Calculated properties

compound; case; functional; result
third transition state along the aqueous fluorine anion (F⁻) etching pathway of SiO2, modeled as Si-O bond cleavage in the SiF3-OSi(OH)3 cluster; "4 further explicit waters, etchant at 1 mol/L, associative path; at this point: 2 H transfers"; ωB97M-V/SMD//B3LYP-D4; "Wiberg index of the scissile Si–O bond to the leaving group 0.54; IAO partial charge of the central Si 1.96 e; IAO charge on the leaving O -1.04 e"
the intermediate in the aqueous cleavage of the Si-O bond of Si(CH2SiH3)(OH)2-OSiH3 (a cluster model of a low-k film or a silane's monolayer) by water (helped by H3PO4); "3 further explicit waters, etchant at 1 mol/L, associative path; at this point: adduct"; ωB97M-V/SMD//B3LYP-D4; "Wiberg index of the scissile Si–O bond to the leaving group 0.39; IAO partial charge of the central Si 1.78 e; IAO charge on the leaving O -0.84 e"
second transition state in the aqueous cleavage of the Si-O bond of Si(CH3)2(OH)-OSi(OH)3 (a cluster model of a low-k organosilicate) by F⁻; "3 further explicit waters, etchant at 1 mol/L, associative path; at this point: Si-O breaks"; ωB97M-V/SMD//B3LYP-D4; "Wiberg index of the scissile Si–O bond to the leaving group 0.22; IAO partial charge of the central Si 1.73 e; IAO charge on the leaving O -1.04 e"
the second transition state in the aqueous cleavage of the Si-O bond of Si(OSiH3)F2-OSiH3 (a cluster model of SiO2) by OH⁻; "4 further explicit waters, etchant at 1 mol/L, associative path; at this point: Si-O breaks"; ωB97M-V/SMD//B3LYP-D4; "Wiberg index of the scissile Si–O bond to the leaving group 0.09; IAO partial charge of the central Si 2.03 e; IAO charge on the leaving O -1.04 e"
first intermediate in the aqueous cleavage of the Si-O bond of SiF3-OSn(OH)3 (a cluster model of a silicate of Sn) by HF; "3 further explicit waters, etchant at 1 mol/L, associative path; at this point: adduct"; ωB97M-V/SMD//B3LYP-D4; "Wiberg index of the scissile Si–O bond to the leaving group 0.77; IAO partial charge of the central Si 2.02 e; IAO charge on the leaving O -1.05 e"
the first intermediate in the aqueous cleavage of the Si-O bond of SiF3-OTi(OH)3 (a cluster model of a silicate of Ti) by water (helped by H3PO4); "3 further explicit waters, etchant at 1 mol/L, associative path; at this point: adduct"; ωB97M-V/SMD//B3LYP-D4; "Wiberg index of the scissile Si–O bond to the leaving group 0.73; IAO partial charge of the central Si 2.03 e; IAO charge on the leaving O -0.84 e"
second activated complex formed as water breaks the Si–O bond of SiF3-OSiH3 (a cluster mimicking SiO2) in an aqueous medium; "4 further explicit waters, in pure water, associative path; at this point: H transfer"; ωB97M-V/SMD//B3LYP-D4; "Wiberg index of the scissile Si–O bond to the leaving group 0.67; IAO partial charge of the central Si 2.01 e; IAO charge on the leaving O -1.02 e"
second saddle point along the aqueous acid-hydrolysis pathway for Si-O bond scission in Si(OSiH3)2(OH)-OH by H3O⁺ (SiO2 cluster model); "3 further explicit waters, etchant at 1 mol/L, associative path; at this point: Si-O breaks"; ωB97M-V/SMD//B3LYP-D4; "Wiberg index of the scissile Si–O bond to the leaving group 0.20; IAO partial charge of the central Si 1.93 e; IAO charge on the leaving O -0.74 e"
first intermediate in the aqueous cleavage of the Si-O bond of SiF2-O in the ring SiF2O(SiH2O)3 (a cluster model of SiO2) by H3PO4; "3 further explicit waters, etchant at 1 mol/L, associative path; at this point: adduct"; ωB97M-V/SMD//B3LYP-D4; "Wiberg index of the scissile Si–O bond to the leaving group 0.70; IAO partial charge of the central Si 1.97 e; IAO charge on the leaving O -1.02 e"
second intermediate in the aqueous cleavage of the Si-O bond of Si(CH3)2(OH)-OSiH3 (a cluster model of a low-k organosilicate) by H2PO4⁻; "3 further explicit waters, etchant at 1 mol/L, associative path; at this point: adduct"; ωB97M-V/SMD//B3LYP-D4; "Wiberg index of the scissile Si–O bond to the leaving group 0.54; IAO partial charge of the central Si 1.65 e; IAO charge on the leaving O -1.02 e"
third transition state in the aqueous cleavage of the Si-O bond of Si(OH)2F-OH by H3PO4 with H3O⁺; "3 further explicit waters, etchant at 1 mol/L, its parts already together, associative path; at this point: Si-O breaks"; ωB97M-V/SMD//B3LYP-D4; "Wiberg index of the scissile Si–O bond to the leaving group 0.20; IAO partial charge of the central Si 1.98 e; IAO charge on the leaving O -0.73 e"
transition state 1 of OH⁻ cleaving the Si-O bond between Si(CH3)(OH)2 and OSiH3 in an organosilicate low-k dielectric cluster model, in water; "no further explicit waters, etchant at 1 mol/L, associative path; at this point: Si-O forms"; ωB97M-V/SMD//B3LYP-D4; "Wiberg index of the scissile Si–O bond to the leaving group 0.64; IAO partial charge of the central Si 1.80 e; IAO charge on the leaving O -1.03 e; Wiberg bond index of the forming Si–O bond 0.20"
fourth transition state in the aqueous cleavage of the Si-O bond of SiF3-OAl(OH)3⁻ (a cluster model of a silicate of Al) by H3PO4; "3 further explicit waters, etchant at 1 mol/L, associative path; at this point: H transfer"; ωB97M-V/SMD//B3LYP-D4; "Wiberg index of the scissile Si–O bond to the leaving group 0.40; IAO partial charge of the central Si 1.96 e; IAO charge on the leaving O -0.86 e"
second transition state in the aqueous cleavage of the Si-O bond of Si(CH3)(OH)2-OSiH3 (a cluster model of a low-k organosilicate) by acid hydrolysis with H3O⁺; "2 further explicit waters, etchant at 1 mol/L, associative path; at this point: Si-O breaks and H transfer"; ωB97M-V/SMD//B3LYP-D4; "Wiberg index of the scissile Si–O bond to the leaving group 0.22; IAO partial charge of the central Si 1.81 e; IAO charge on the leaving O -0.83 e"